Computed values

crystal, symmetry, case, theory, remark, energy of substitution [eV]
BaPtSi3, I4mm, "rubidium at the barium position, 1 in 5", DFT-LDA, doubtful: it includes the strain energy of another functional's geometry, 2.21
Ce2ZrS6, P-3m1, "La substituting for Ce, 1 in 8", MACE-MPA-0+D3(BJ) (machine-learned potential), -, -0.11
NiSi2 (nickel disilicide), Fm-3m, "bismuth at the silicon position, 1 in 16", WC, doubtful: it includes the strain energy of another functional's geometry, 2.84
InGaMgO4, R3m, "cadmium at the indium position, 1 in 4", r2SCAN+rVV10, doubtful: it includes the strain energy of another functional's geometry, 3.26
ReO3-type tungsten trioxide, -, "nitrogen at the oxygen position, 1 in 24", DFT (PBE), -, 4.71
Zn2HfSnO6, R3, "gallium at the zinc position (site 1 of 2), 1 in 8", DFT (PBEsol), -, 0.68
ordered Mg0.4Cd0.6Te, Cm, "lithium at the magnesium position (site 2 of 2), 1 in 6", r2SCAN meta-GGA, -, 1.11
Ru3Ga, P6_3/mmc, "tin at the gallium position, 1 in 6", DFT (PBE), -, 0.80
CoNiSi4, R-3m, "tin at the silicon position (10-fold site), 1 in 16", DFT (PBE), -, 1.72
ordered PdGe0.5Si0.5, Pmc2_1, "zinc at the silicon position, 1 in 8", r2SCAN meta-GGA, doubtful: it includes the strain energy of another functional's geometry, -0.36
Co5O8, F-43m, "Zn substituting for Co (4-fold site), 1 in 10", DFT-LDA, doubtful: it includes the strain energy of another functional's geometry, -1.57
Ga2AlP3, P3m1, "iron at the gallium position (site 1 of 2), 1 in 8", DFT (PBE), doubtful: it includes the strain energy of another functional's geometry, 1.81
ζ′-Au5Sn, -, "aluminum at the tin position, 1 in 4", PET-OMAD-S (machine-learned potential), -, -0.71
SnOS, P213, "Zr substituting for Sn, 1 in 8", revTPSS, doubtful: it includes the strain energy of another functional's geometry, -4.72
β-tungsten disilicide, -, "niobium at the tungsten position, 1 in 9", r2SCAN+rVV10, -, -0.98
SnGeSeTe, R3m, "antimony at the tellurium position, 1 in 7", r2SCAN meta-GGA, doubtful: it includes the strain energy of another functional's geometry, 0.89
A15 Mo3Ga, Pm-3n, "Ge substituting for Ga, 1 in 8", DFT (PBE), doubtful: it includes the strain energy of another functional's geometry, -0.02
As2Te3 (arsenic telluride), -, "silicon at the arsenic position (6-fold site) in a sheet, 1 in 12", PET-OMat-S+D3(BJ) (machine-learned potential), -, 0.08
IrCo3GeSi3, R3, "gold at the iridium position, 1 in 4", DFT (PBEsol), -, 2.41
SnGe4SeTe4, Cm, "antimony at the tellurium position (site 1 of 4), 1 in 12", DFT (PBEsol), -, 0.63
WMoN2, P63/mmc, "P substituting for N, 1 in 16", DFT-LDA, doubtful: it includes the strain energy of another functional's geometry, 2.59
In2GaAs3, I-4m2, "selenium at the arsenic position (next to 2 Ga and 2 In), 1 in 15", PET-OMAD-S+D3(BJ) (machine-learned potential), -, -0.45
SiO2 (silica), P1, "phosphorus at the oxygen position (site 1 of 8), 1 in 16", DFT (PBE), -, 5.48
low-temperature Mn4Al11, -, "molybdenum at the manganese position (site 1 of 2), 1 in 8", DFT-LDA, doubtful: it includes the strain energy of another functional's geometry, 0.48